First-principles data

Q: What does HSE06 on r2SCAN+rVV10 geometries give for P42/nmc-phase ZrO2 whose cation sites are 6.25% Y and whose O sites are 1.56% vacant, the vacancies compensating the dopant (clamped to the polar phase's (111) plane at +2% biaxial strain, in its own lowest orientation, one quasi-random Zr30Y2O63 cell) (remark: not checked against measurements; the tetragonal cell is distorted, and is tetragonal only on average)?
A: The computed bandgap (counting any defect levels) is 5.60 eV.

Q: What does HSE06 on r2SCAN+rVV10 geometries give for zinc blende AlN with Yb on 25% of the cation sites (stress-free, one quasi-random Al36Yb12N48 cell) (remark: this method missed its lab check; 4f levels left out)?
A: The computed bandgap (counting any defect levels) is 4.04 eV.